Relaxed structures from a DFT study of interstitial B at the Si core of the basal 90° Shockley partial in SiC (P63mc)

They can include metastable forms and reference structures, such as a clean host or a free molecule. Learned potentials proposed many of the starting structures, and made any amorphous part.

The defect in the dipole's cell (BC448Si448, charge +2, net moment 1 μB), relaxed in r2SCAN:
897
Lattice="19.5527 -20.1928 -1.5565 17.7566 20.1928 1.5522 0 0 12.3107" pbc="T T T"
C 8.893 -5.503 -0.068
C 17.569 -17.969 -0.028
Si 19.368 -17.343 -0.019
C 19.449 -15.451 -0.02
Si 15.936 -14.798 -0.025
Si 21.242 -14.823 -0.017
C 15.967 -12.91 -0.02
C 21.282 -12.92 -0.017
Si 14.205 -12.277 -0.027
Si 19.512 -12.288 -0.018
Si 24.853 -12.31 -0.021
C 14.205 -10.406 -0.023
C 19.522 -10.395 -0.014
C 24.868 -10.395 -0.015
Si 12.431 -9.79 -0.027
Si 17.744 -9.767 -0.016
Si 23.088 -9.752 -0.011
Si 28.436 -9.768 -0.018
C 12.415 -7.918 -0.026
C 17.724 -7.874 -0.011
C 23.086 -7.834 -0.004
C 28.448 -7.833 -0.013
Si 8.886 -7.35 -0.044
Si 14.174 -7.283 -0.016
Si 19.493 -7.241 -0.006
Si 24.87 -7.192 -0.004
Si 30.249 -7.231 -0.014
C 14.134 -5.407 -0.008
C 19.441 -5.349 0.003
C 24.853 -5.262 0.004
C 30.284 -5.32 -0.013
Si 10.648 -4.886 -0.022
Si 5.413 -4.81 -0.026
Si 15.877 -4.749 0
Si 21.204 -4.706 0.007
Si 32.105 -4.715 -0.013
Si 26.645 -4.6 -0.008
C 10.656 -3.056 -0.008
C 5.495 -2.925 -0.022
C 15.777 -2.857 0.014
C 21.085 -2.809 0.019
C 32.196 -2.809 -0.014
C 26.642 -2.569 -0.009
Si 13.989 -2.255 0.01
Si 3.795 -2.237 0.006
Si 19.258 -2.196 0.018
Si 30.426 -2.161 -0.027
Si 24.658 -2.09 0.019
C 13.785 -0.367 0.037
C 19.031 -0.312 0.032
C 36 -0.307 -0.01
Si 17.223 0.312 0.031
Si 22.44 0.368 0.041
C 4.057 -0.345 0.067
C 24.214 -0.233 0.065
Si 5.935 0.244 0.12
Si 11.99 0.228 0.075
B 26.89 0.016 1.247
Si 9.406 0.204 1.201
C 8.075 -3.027 1.36
C 8.966 2.095 1.413
C 20.229 -17.98 1.523
C 22.117 -15.465 1.523
C 16.802 -15.435 1.514
Si 23.919 -14.851 1.518
Si 18.585 -14.808 1.518
C 13.324 -12.885 1.513
C 18.622 -12.913 1.521
C 23.953 -12.937 1.519
Si 16.858 -12.281 1.517
Si 22.179 -12.295 1.522
C 11.55 -10.412 1.511
C 16.861 -10.399 1.521
C 22.193 -10.391 1.525
C 27.541 -10.409 1.52
Si 9.774 -9.803 1.508
Si 15.086 -9.776 1.518
Si 20.411 -9.761 1.526
Si 25.763 -9.756 1.525
C 9.768 -7.942 1.502
C 15.066 -7.895 1.521
C 20.397 -7.859 1.532
C 25.767 -7.827 1.533
Si 11.533 -7.324 1.518
Si 16.827 -7.257 1.529
Si 22.173 -7.223 1.536
Si 27.553 -7.193 1.525
C 6.26 -5.454 1.51
C 11.513 -5.464 1.526
C 16.777 -5.372 1.538
C 22.13 -5.323 1.544
C 27.56 -5.251 1.528
Si 8.033 -4.875 1.452
Si 13.245 -4.787 1.531
Si 18.53 -4.726 1.544
Si 23.902 -4.671 1.544
Si 29.397 -4.679 1.527
C 2.894 -2.87 1.536
C 13.17 -2.898 1.547
C 29.465 -2.764 1.526
Si 6.377 -2.357 1.522
Si 11.398 -2.311 1.528
Si 33.133 -2.186 1.527
C 1.346 -0.318 1.543
C 33.342 -0.289 1.509
Si 35.16 0.333 1.523
Si 29.943 0.407 1.507
C 3.351 2.195 1.545
C 24.925 2.338 1.545
C 30.057 2.286 1.507
Si 5.182 2.797 1.541
Si 10.75 2.756 1.517
Si 31.852 2.893 1.515
Si 26.663 2.951 1.512
C 5.247 4.698 1.532
C 10.686 4.659 1.532
C 16.064 4.712 1.548
C 21.387 4.757 1.548
C 26.665 4.812 1.521
C 31.912 4.772 1.522
Si 7.055 5.307 1.507
Si 12.466 5.313 1.541
Si 17.831 5.357 1.547
Si 23.131 5.422 1.546
Si 28.423 5.448 1.512
C 7.077 7.23 1.525
C 12.443 7.224 1.54
C 17.797 7.251 1.542
C 23.114 7.292 1.536
C 28.423 7.311 1.52
Si 10.654 7.848 1.537
Si 16.011 7.868 1.543
Si 21.336 7.895 1.539
Si 26.651 7.921 1.522
C 10.66 9.769 1.54
C 16.009 9.762 1.541
C 21.329 9.769 1.536
C 26.646 9.777 1.522
Si 14.232 10.395 1.542
Si 19.558 10.399 1.539
Si 24.869 10.388 1.529
C 14.257 12.303 1.544
C 19.575 12.288 1.539
C 24.869 12.252 1.527
Si 16.047 12.925 1.543
Si 21.351 12.901 1.536
C 16.103 14.82 1.545
C 21.394 14.782 1.538
Si 17.9 15.448 1.545
Si 16.264 17.989 1.547
C 18.416 -2.832 1.558
C 23.796 -2.768 1.55
Si 16.609 -2.217 1.557
Si 21.935 -2.172 1.559
Si 27.652 -2.186 1.591
C 11.155 -0.422 1.595
C 16.389 -0.331 1.58
C 21.661 -0.291 1.585
Si 3.156 0.303 1.562
Si 14.565 0.284 1.595
Si 19.865 0.332 1.572
Si 24.997 0.475 1.587
C 14.378 2.177 1.558
C 19.711 2.223 1.559
Si 16.146 2.822 1.557
Si 21.445 2.877 1.561
C 18.01 17.345 1.551
C 6.747 -0.521 1.756
C 28.2 -0.28 1.834
C 8.278 -0.527 2.471
Si 8.811 -2.357 2.904
Si 8.885 -7.336 3.036
C 8.882 -5.478 3.015
Si 10.621 -4.83 3.047
Si 7.941 2.718 2.97
C 7.952 4.642 3.025
C 17.575 -17.965 3.051
Si 19.37 -17.339 3.059
C 19.451 -15.447 3.059
Si 15.955 -14.778 3.054
Si 21.242 -14.821 3.061
C 15.977 -12.897 3.057
C 21.282 -12.919 3.061
Si 14.211 -12.273 3.054
Si 19.512 -12.287 3.061
Si 24.855 -12.313 3.056
C 14.208 -10.404 3.056
C 19.522 -10.395 3.065
C 24.868 -10.397 3.063
Si 12.434 -9.794 3.052
Si 17.744 -9.767 3.063
Si 23.085 -9.758 3.067
Si 28.435 -9.766 3.06
C 12.421 -7.928 3.052
C 17.724 -7.874 3.068
C 23.079 -7.845 3.074
C 28.446 -7.829 3.066
Si 14.176 -7.284 3.059
Si 19.493 -7.242 3.073
Si 24.858 -7.206 3.075
Si 30.242 -7.218 3.072
C 14.137 -5.408 3.066
C 19.443 -5.35 3.082
C 24.83 -5.291 3.082
C 30.27 -5.292 3.08
Si 5.414 -4.816 3.059
Si 15.877 -4.748 3.077
Si 21.206 -4.707 3.088
Si 32.097 -4.703 3.07
Si 26.616 -4.65 3.07
C 5.5 -2.939 3.069
C 10.578 -2.937 3.057
C 15.773 -2.855 3.091
C 21.094 -2.81 3.104
C 32.18 -2.797 3.074
C 26.556 -2.722 3.052
Si 3.79 -2.247 3.076
Si 13.98 -2.249 3.093
Si 19.266 -2.199 3.1
Si 24.651 -2.128 3.087
Si 30.411 -2.116 3.077
C 13.697 -0.367 3.149
C 3.973 -0.349 3.105
C 19.053 -0.314 3.115
C 24.292 -0.253 3.13
C 36.009 -0.305 3.065
C 30.755 -0.226 3.05
Si 5.768 0.241 3.143
Si 0.512 0.321 3.085
Si 17.242 0.312 3.11
Si 22.492 0.36 3.117
Si 32.554 0.367 3.06
C 6.067 2.132 3.064
C 11.659 2.119 3.089
C 17.066 2.204 3.095
C 22.345 2.249 3.096
C 32.701 2.255 3.054
C 27.536 2.371 3.086
Si 2.488 2.832 3.086
Si 13.448 2.781 3.095
Si 18.814 2.846 3.096
Si 24.063 2.927 3.098
Si 34.487 2.871 3.061
Si 29.289 3.004 3.053
C 13.374 4.68 3.083
C 18.736 4.731 3.087
C 24.028 4.794 3.079
C 29.297 4.846 3.054
Si 9.757 5.276 3.065
Si 15.152 5.334 3.086
Si 20.49 5.38 3.085
Si 25.777 5.446 3.056
Si 31.072 5.439 3.061
C 9.757 7.206 3.074
C 15.121 7.237 3.082
C 20.46 7.265 3.078
C 25.769 7.308 3.058
Si 7.978 7.859 3.068
Si 13.333 7.855 3.081
Si 18.679 7.881 3.08
Si 23.992 7.911 3.07
Si 29.31 7.921 3.06
C 13.335 9.762 3.081
C 18.674 9.766 3.078
C 23.985 9.773 3.069
Si 11.558 10.407 3.081
Si 16.9 10.397 3.08
Si 22.212 10.395 3.074
C 11.578 12.331 3.087
C 16.924 12.295 3.08
C 22.22 12.272 3.074
Si 13.376 12.939 3.084
Si 18.705 12.918 3.079
Si 23.993 12.872 3.066
C 13.424 14.843 3.087
C 18.76 14.807 3.081
Si 20.546 15.428 3.079
Si 15.235 15.46 3.085
C 15.338 17.362 3.087
Si 18.919 17.978 3.089
Si 11.817 0.219 3.191
Si 27.784 0.577 3.391
Si 8.34 0.213 4.293
C 8.061 -3.006 4.494
C 8.794 2.081 4.502
C 20.227 -17.978 4.6
Si 22.038 -17.358 4.606
C 22.116 -15.463 4.599
C 16.805 -15.434 4.594
Si 18.587 -14.807 4.599
Si 23.919 -14.849 4.594
C 13.324 -12.885 4.592
C 18.623 -12.913 4.6
C 23.953 -12.937 4.595
Si 16.858 -12.28 4.599
Si 22.179 -12.295 4.6
C 11.55 -10.41 4.59
C 16.861 -10.398 4.602
C 22.192 -10.393 4.605
C 27.541 -10.409 4.597
Si 9.775 -9.802 4.582
Si 15.086 -9.775 4.598
Si 20.411 -9.761 4.605
Si 25.762 -9.758 4.604
C 9.768 -7.943 4.574
C 15.065 -7.893 4.601
C 20.397 -7.859 4.611
C 25.764 -7.83 4.611
Si 11.531 -7.321 4.582
Si 16.827 -7.257 4.607
Si 22.173 -7.225 4.615
Si 27.55 -7.192 4.609
C 6.261 -5.46 4.592
C 11.511 -5.458 4.58
C 16.777 -5.372 4.615
C 22.132 -5.323 4.625
C 27.543 -5.255 4.614
Si 8.024 -4.866 4.551
Si 13.251 -4.799 4.605
Si 18.53 -4.728 4.622
Si 23.907 -4.673 4.632
Si 29.348 -4.623 4.606
C 2.897 -2.865 4.616
C 13.184 -2.919 4.619
C 18.417 -2.835 4.635
C 29.342 -2.628 4.602
Si 11.417 -2.364 4.628
Si 6.38 -2.297 4.605
Si 16.611 -2.219 4.631
Si 21.954 -2.174 4.647
Si 33.147 -2.181 4.6
Si 27.384 -2.111 4.62
C 1.36 -0.317 4.635
C 16.402 -0.333 4.642
C 26.809 -0.275 4.644
C 33.381 -0.286 4.59
Si 35.177 0.336 4.603
Si 30.017 0.562 4.581
C 3.365 2.19 4.629
C 14.394 2.179 4.63
C 19.719 2.221 4.636
C 24.958 2.295 4.628
C 30.151 2.404 4.591
Si 10.68 2.683 4.601
Si 5.202 2.783 4.624
Si 16.153 2.825 4.631
Si 21.455 2.871 4.634
Si 31.91 2.947 4.597
Si 26.654 3.013 4.596
C 10.652 4.618 4.611
C 5.254 4.688 4.613
C 16.068 4.713 4.624
C 21.39 4.753 4.622
C 31.942 4.811 4.601
C 26.658 4.851 4.598
Si 7.062 5.293 4.586
Si 12.449 5.293 4.618
Si 17.832 5.359 4.624
Si 23.134 5.418 4.613
Si 28.424 5.463 4.597
C 7.08 7.222 4.603
C 12.435 7.213 4.618
C 17.797 7.252 4.619
C 23.115 7.29 4.608
C 28.425 7.321 4.601
Si 10.652 7.849 4.614
Si 16.012 7.869 4.619
Si 21.336 7.895 4.614
Si 26.649 7.923 4.597
C 10.659 9.769 4.617
C 16.009 9.763 4.618
C 21.329 9.769 4.613
C 26.644 9.778 4.598
Si 14.233 10.398 4.619
Si 19.558 10.398 4.616
Si 24.869 10.392 4.605
C 14.258 12.305 4.62
C 19.575 12.287 4.617
C 24.87 12.259 4.604
Si 16.048 12.925 4.619
Si 21.35 12.901 4.614
C 16.105 14.821 4.621
C 21.393 14.78 4.616
Si 17.902 15.449 4.621
C 18.013 17.347 4.627
Si 16.267 17.991 4.624
C 23.819 -2.762 4.654
C 6.594 -0.402 4.685
C 21.718 -0.29 4.673
Si 3.183 0.299 4.663
Si 14.59 0.286 4.65
Si 19.893 0.331 4.655
Si 25.082 0.406 4.674
C 11.025 -0.535 4.838
C 9.484 -0.555 5.513
Si 8.977 -2.386 5.969
Si 27.733 0.579 5.954
C 17.576 -17.969 6.134
Si 19.371 -17.342 6.14
C 19.451 -15.45 6.139
Si 15.94 -14.796 6.132
Si 21.243 -14.823 6.14
C 15.969 -12.908 6.134
C 21.283 -12.92 6.14
Si 14.207 -12.275 6.133
Si 19.512 -12.288 6.14
Si 24.853 -12.311 6.135
C 14.205 -10.405 6.135
C 19.522 -10.396 6.144
C 24.867 -10.397 6.142
Si 12.431 -9.788 6.13
Si 17.744 -9.767 6.142
Si 23.086 -9.757 6.145
Si 28.436 -9.768 6.138
C 12.414 -7.917 6.129
C 17.724 -7.874 6.146
C 28.448 -7.833 6.144
Si 8.886 -7.35 6.112
Si 14.174 -7.283 6.14
Si 30.243 -7.219 6.134
C 8.893 -5.503 6.088
C 14.134 -5.407 6.148
C 30.273 -5.295 6.128
Si 10.648 -4.886 6.134
Si 5.413 -4.81 6.129
Si 32.099 -4.705 6.136
C 10.655 -3.056 6.147
C 5.495 -2.925 6.133
C 32.187 -2.799 6.128
Si 30.417 -2.124 6.123
C 36.009 -0.305 6.145
C 30.765 -0.234 6.099
Si 32.565 0.368 6.12
C 11.686 2.12 6.144
C 32.71 2.255 6.135
C 27.527 2.385 6.112
Si 7.951 2.722 6.09
Si 34.493 2.871 6.145
Si 29.295 3.002 6.134
C 7.956 4.645 6.125
C 24.026 4.804 6.144
C 29.297 4.847 6.139
Si 9.757 5.28 6.145
Si 31.073 5.439 6.14
Si 25.77 5.467 6.131
C 25.765 7.323 6.136
Si 7.978 7.86 6.145
Si 23.989 7.917 6.143
Si 29.312 7.926 6.141
C 23.983 9.777 6.144
Si 23.994 12.87 6.145
C 23.08 -7.843 6.152
Si 19.493 -7.242 6.151
Si 24.861 -7.204 6.154
C 19.442 -5.351 6.16
C 24.837 -5.287 6.167
Si 15.877 -4.75 6.155
Si 21.205 -4.708 6.166
Si 26.627 -4.64 6.172
C 15.776 -2.859 6.168
C 21.092 -2.811 6.18
C 26.578 -2.708 6.201
Si 13.989 -2.255 6.165
Si 3.795 -2.237 6.162
Si 19.265 -2.2 6.175
Si 24.684 -2.116 6.216
C 13.783 -0.368 6.191
C 4.056 -0.344 6.222
C 19.048 -0.315 6.185
Si 11.989 0.228 6.23
Si 0.503 0.323 6.162
Si 17.231 0.311 6.184
Si 22.549 0.367 6.22
C 6.097 2.141 6.181
C 17.062 2.203 6.173
C 22.35 2.251 6.173
Si 13.46 2.793 6.158
Si 18.813 2.845 6.171
Si 24.061 2.936 6.157
C 13.379 4.686 6.158
C 18.735 4.731 6.163
Si 15.155 5.337 6.16
Si 20.49 5.38 6.158
C 9.758 7.208 6.151
C 15.123 7.238 6.158
C 20.46 7.265 6.153
Si 13.333 7.855 6.155
Si 18.679 7.881 6.157
C 13.336 9.761 6.156
C 18.673 9.766 6.156
Si 11.558 10.406 6.156
Si 16.9 10.397 6.157
Si 22.21 10.397 6.151
C 11.58 12.327 6.158
C 16.924 12.295 6.157
C 22.22 12.273 6.152
Si 13.377 12.939 6.158
Si 18.705 12.918 6.156
C 13.427 14.842 6.158
C 18.761 14.808 6.158
Si 20.546 15.431 6.158
Si 15.238 15.459 6.159
C 15.346 17.359 6.161
Si 18.922 17.98 6.169
C 24.401 -0.227 6.28
Si 5.934 0.244 6.275
Si 9.405 0.204 7.357
C 8.075 -3.027 7.516
C 28.22 -0.239 7.487
Si 8.033 -4.875 7.608
Si 27.689 -2.103 7.644
Si 29.981 0.395 7.645
C 8.965 2.095 7.568
C 20.229 -17.981 7.682
C 22.117 -15.466 7.681
C 16.797 -15.442 7.671
Si 23.919 -14.851 7.675
Si 18.581 -14.811 7.676
C 13.32 -12.897 7.668
C 18.62 -12.916 7.678
C 23.953 -12.938 7.675
Si 16.854 -12.287 7.676
Si 22.179 -12.295 7.679
C 11.55 -10.411 7.668
C 16.86 -10.403 7.679
C 22.194 -10.392 7.684
C 27.542 -10.41 7.676
Si 9.774 -9.803 7.665
Si 15.086 -9.778 7.676
Si 20.411 -9.761 7.684
Si 25.764 -9.757 7.682
C 9.767 -7.942 7.658
C 15.066 -7.896 7.678
C 20.398 -7.859 7.69
C 25.769 -7.829 7.69
Si 11.532 -7.324 7.675
Si 16.827 -7.258 7.685
Si 22.174 -7.223 7.692
Si 27.556 -7.194 7.689
C 6.26 -5.454 7.666
C 11.512 -5.465 7.682
C 16.777 -5.373 7.694
C 22.131 -5.323 7.703
C 27.569 -5.262 7.695
Si 13.245 -4.788 7.686
Si 18.529 -4.727 7.7
Si 23.904 -4.668 7.709
Si 29.401 -4.675 7.682
C 2.894 -2.87 7.692
C 13.17 -2.898 7.702
C 18.414 -2.834 7.711
C 23.803 -2.764 7.735
C 29.477 -2.77 7.674
Si 6.376 -2.357 7.678
Si 11.397 -2.311 7.683
Si 16.608 -2.218 7.71
Si 21.946 -2.173 7.722
Si 33.143 -2.188 7.672
C 1.346 -0.317 7.701
C 16.388 -0.332 7.729
C 21.696 -0.29 7.731
C 33.365 -0.291 7.669
Si 3.155 0.303 7.719
Si 14.564 0.284 7.748
Si 19.883 0.332 7.719
Si 35.172 0.333 7.683
C 3.351 2.195 7.702
C 14.378 2.177 7.711
C 19.715 2.223 7.708
C 30.086 2.284 7.66
C 24.915 2.382 7.711
Si 5.182 2.797 7.697
Si 10.75 2.756 7.672
Si 16.146 2.822 7.709
Si 21.448 2.876 7.704
Si 31.866 2.895 7.673
Si 26.645 3.024 7.659
C 5.247 4.698 7.688
C 10.686 4.658 7.687
C 16.064 4.712 7.702
C 21.387 4.757 7.696
C 31.919 4.775 7.677
C 26.656 4.864 7.661
Si 7.055 5.306 7.662
Si 12.466 5.313 7.697
Si 17.831 5.358 7.701
Si 23.128 5.428 7.68
Si 28.423 5.466 7.676
C 7.077 7.23 7.681
C 12.443 7.224 7.696
C 17.797 7.251 7.697
C 23.113 7.297 7.681
C 28.424 7.324 7.68
Si 10.654 7.848 7.692
Si 16.011 7.868 7.697
Si 21.334 7.898 7.69
Si 26.65 7.93 7.675
C 10.66 9.767 7.694
C 16.009 9.762 7.696
C 21.328 9.771 7.69
C 26.645 9.783 7.676
Si 14.233 10.396 7.695
Si 19.557 10.4 7.694
Si 24.867 10.391 7.683
C 14.258 12.303 7.695
C 19.575 12.288 7.695
C 24.868 12.254 7.682
Si 16.048 12.924 7.696
Si 21.35 12.902 7.691
C 16.105 14.82 7.697
C 21.394 14.782 7.693
Si 17.902 15.448 7.698
C 18.013 17.345 7.704
Si 16.269 17.99 7.699
C 11.155 -0.422 7.75
C 6.747 -0.521 7.911
Si 25.111 0.536 7.887
C 8.278 -0.527 8.626
Si 27.308 0.538 8.894
Si 8.811 -2.357 9.06
Si 7.941 2.718 9.126
C 17.564 -17.971 9.209
Si 19.364 -17.343 9.216
C 19.447 -15.451 9.215
Si 15.933 -14.802 9.208
Si 21.239 -14.823 9.217
C 15.966 -12.914 9.212
C 21.28 -12.92 9.217
Si 14.204 -12.283 9.209
Si 19.51 -12.289 9.217
Si 24.856 -12.312 9.212
C 14.206 -10.411 9.212
C 19.522 -10.396 9.221
C 24.87 -10.397 9.22
Si 12.433 -9.795 9.208
Si 17.743 -9.769 9.219
Si 23.089 -9.754 9.222
Si 28.436 -9.768 9.217
C 12.421 -7.929 9.208
C 17.724 -7.875 9.224
C 23.087 -7.836 9.229
C 28.45 -7.834 9.225
Si 8.885 -7.337 9.193
Si 14.176 -7.284 9.215
Si 19.493 -7.242 9.228
Si 24.87 -7.193 9.229
Si 30.25 -7.231 9.22
C 8.882 -5.479 9.171
C 14.136 -5.408 9.221
C 19.442 -5.35 9.238
C 24.853 -5.267 9.239
C 30.288 -5.322 9.221
Si 5.414 -4.816 9.215
Si 10.621 -4.831 9.202
Si 15.876 -4.748 9.232
Si 21.204 -4.706 9.242
Si 32.11 -4.719 9.218
Si 26.646 -4.598 9.22
C 5.5 -2.939 9.225
C 10.578 -2.937 9.213
C 15.772 -2.854 9.245
C 32.212 -2.817 9.215
C 26.637 -2.607 9.208
Si 3.79 -2.247 9.232
Si 13.979 -2.248 9.247
Si 30.45 -2.163 9.207
C 30.744 -0.272 9.185
C 36.006 -0.307 9.229
Si 0.51 0.32 9.245
Si 32.537 0.35 9.206
C 6.067 2.132 9.22
C 11.659 2.119 9.244
C 17.064 2.205 9.247
C 32.691 2.238 9.211
C 22.325 2.258 9.249
C 27.489 2.381 9.168
Si 2.488 2.831 9.244
Si 13.448 2.781 9.25
Si 18.813 2.848 9.246
Si 34.478 2.863 9.221
Si 24.018 2.985 9.227
Si 29.251 2.951 9.193
C 7.952 4.642 9.18
C 13.375 4.679 9.238
C 18.736 4.733 9.24
C 24.011 4.836 9.224
C 29.287 4.815 9.207
Si 9.757 5.276 9.22
Si 15.153 5.334 9.241
Si 20.491 5.382 9.236
Si 31.059 5.42 9.215
Si 25.765 5.474 9.202
C 9.758 7.206 9.229
C 15.122 7.237 9.237
C 20.462 7.267 9.231
C 25.765 7.327 9.212
Si 7.978 7.859 9.223
Si 13.333 7.855 9.236
Si 18.68 7.881 9.234
Si 23.986 7.917 9.222
Si 29.311 7.923 9.219
C 13.336 9.761 9.235
C 18.673 9.766 9.233
C 23.982 9.777 9.223
Si 11.558 10.407 9.232
Si 16.9 10.397 9.235
Si 22.21 10.397 9.229
C 11.578 12.329 9.231
C 16.923 12.295 9.235
C 22.219 12.274 9.229
Si 13.377 12.938 9.233
Si 18.704 12.918 9.234
Si 23.993 12.872 9.222
C 13.427 14.84 9.231
C 18.76 14.807 9.236
Si 20.545 15.429 9.235
Si 15.237 15.458 9.235
C 15.345 17.359 9.235
Si 18.919 17.978 9.244
C 21.087 -2.81 9.255
Si 19.261 -2.197 9.251
Si 24.679 -2.096 9.265
C 13.697 -0.367 9.303
C 3.973 -0.349 9.262
C 19.044 -0.312 9.254
C 24.267 -0.232 9.34
Si 5.768 0.241 9.299
Si 11.817 0.219 9.346
Si 17.238 0.312 9.256
Si 22.472 0.368 9.284
Si 8.341 0.213 10.448
C 28.092 -0.218 10.483
C 8.061 -3.006 10.649
C 16.793 -15.444 10.748
Si 23.918 -14.849 10.749
C 13.318 -12.901 10.746
C 11.55 -10.415 10.745
Si 9.775 -9.806 10.739
C 9.768 -7.945 10.73
Si 11.531 -7.322 10.738
C 6.261 -5.461 10.747
C 11.511 -5.459 10.735
Si 8.024 -4.866 10.707
C 29.466 -2.761 10.749
Si 27.675 -2.071 10.715
Si 29.887 0.395 10.679
C 8.794 2.081 10.658
C 30.065 2.27 10.725
Si 31.846 2.885 10.743
Si 26.619 3.042 10.7
C 26.647 4.871 10.736
Si 7.063 5.293 10.742
Si 28.424 5.452 10.747
C 20.225 -17.98 10.754
Si 22.036 -17.359 10.76
C 22.116 -15.464 10.754
Si 18.579 -14.812 10.753
C 18.619 -12.917 10.755
C 23.953 -12.936 10.751
Si 16.853 -12.287 10.752
Si 22.179 -12.294 10.755
C 16.859 -10.403 10.755
C 22.194 -10.39 10.76
C 27.541 -10.41 10.753
Si 15.085 -9.777 10.751
Si 20.412 -9.76 10.76
Si 25.764 -9.755 10.759
C 15.065 -7.894 10.755
C 20.4 -7.857 10.766
C 25.77 -7.824 10.766
Si 16.827 -7.257 10.762
Si 22.176 -7.22 10.769
Si 27.553 -7.186 10.762
C 16.776 -5.372 10.77
C 22.135 -5.319 10.778
C 27.563 -5.235 10.763
Si 13.251 -4.799 10.76
Si 18.528 -4.726 10.777
Si 23.91 -4.663 10.779
Si 29.398 -4.671 10.757
C 2.896 -2.865 10.772
C 13.185 -2.919 10.775
C 18.413 -2.832 10.788
C 23.813 -2.761 10.795
Si 11.417 -2.364 10.783
Si 6.38 -2.298 10.761
Si 16.609 -2.217 10.785
Si 21.938 -2.168 10.794
Si 33.144 -2.192 10.756
C 6.595 -0.402 10.841
C 1.36 -0.318 10.793
C 16.401 -0.331 10.794
C 21.648 -0.287 10.81
C 33.347 -0.296 10.753
Si 3.182 0.298 10.819
Si 14.59 0.286 10.804
Si 19.856 0.333 10.8
Si 35.158 0.331 10.763
C 3.366 2.189 10.786
C 14.393 2.179 10.784
C 19.707 2.225 10.79
C 24.871 2.413 10.771
Si 10.681 2.683 10.756
Si 5.202 2.782 10.78
Si 16.153 2.825 10.785
Si 21.44 2.881 10.788
C 10.653 4.618 10.766
C 5.254 4.688 10.768
C 16.069 4.714 10.779
C 21.386 4.76 10.778
C 31.91 4.766 10.753
Si 12.45 5.293 10.774
Si 17.834 5.359 10.778
Si 23.128 5.432 10.771
C 7.08 7.222 10.758
C 12.436 7.213 10.773
C 17.799 7.252 10.774
C 23.113 7.299 10.766
C 28.425 7.314 10.755
Si 10.653 7.849 10.769
Si 16.013 7.868 10.775
Si 21.334 7.898 10.771
Si 26.65 7.919 10.756
C 10.66 9.768 10.771
C 16.01 9.763 10.773
C 21.328 9.771 10.769
C 26.644 9.775 10.756
Si 14.233 10.397 10.773
Si 19.557 10.399 10.772
Si 24.869 10.39 10.761
C 14.258 12.304 10.773
C 19.574 12.288 10.773
C 24.87 12.257 10.759
Si 16.047 12.925 10.774
Si 21.349 12.901 10.77
C 16.104 14.821 10.775
C 21.393 14.78 10.772
Si 17.901 15.449 10.776
C 18.012 17.347 10.782
Si 16.266 17.989 10.779
Si 24.932 0.561 10.876
C 11.026 -0.535 10.994
C 9.485 -0.554 11.668
Si 27.112 0.631 11.727
Si 8.977 -2.386 12.124
C 27.48 2.38 12.221
Si 7.952 2.722 12.245
C 30.658 -0.265 12.254
Si 0.499 0.321 12.317
Si 32.505 0.354 12.279
C 6.098 2.141 12.336
C 11.687 2.12 12.3
C 17.059 2.204 12.33
C 32.676 2.238 12.287
C 22.326 2.258 12.332
Si 13.461 2.793 12.314
Si 18.809 2.847 12.329
Si 29.246 2.937 12.259
Si 34.471 2.862 12.297
Si 24.029 2.969 12.331
C 7.956 4.645 12.28
C 13.38 4.686 12.314
C 18.735 4.732 12.32
C 24.017 4.822 12.316
C 29.284 4.803 12.284
Si 9.758 5.28 12.3
Si 15.156 5.337 12.316
Si 20.49 5.382 12.318
Si 25.775 5.45 12.298
Si 31.056 5.415 12.292
C 9.758 7.209 12.307
C 15.124 7.238 12.313
C 20.461 7.267 12.311
C 25.769 7.31 12.298
Si 7.978 7.859 12.3
Si 13.334 7.854 12.311
Si 18.679 7.881 12.313
Si 23.99 7.911 12.305
Si 29.31 7.918 12.295
C 13.337 9.759 12.311
C 18.673 9.766 12.312
C 23.985 9.773 12.302
Si 11.56 10.403 12.312
Si 16.9 10.397 12.313
Si 22.211 10.395 12.307
C 11.583 12.32 12.315
C 16.922 12.296 12.313
C 22.22 12.272 12.307
Si 13.378 12.934 12.314
Si 18.704 12.918 12.312
Si 23.994 12.869 12.301
C 13.43 14.836 12.316
C 18.759 14.809 12.315
Si 20.545 15.431 12.314
Si 15.238 15.457 12.316
C 15.346 17.358 12.318
Si 18.92 17.979 12.325
